Q: What does DFT-PBE give for the (010) surface plane of GeSb$_{2}$SnTe$_{5}$ (space group Cm) (9.3 Å film)?
A: The mean distance to the nearest neighbour is 2.887 Å, the distance between the film's outermost nuclei is 6.972 Å and the shortest distance between two atoms is 2.713 Å.